Computed values

| formula | symmetry | functional | G [GPa] | Young modulus [GPa] |
|---|---|---|---|---|
| V5CuO12 | C2 | r2SCAN+U | 33 | 86 |
| AlInZr | I4_1/amd | r²SCAN | 68 | 165 |
| B33 AlZr | - | r²SCAN | 75 | 184 |
| ZnMgS2 | I-42d | r²SCAN | 27 | 71 |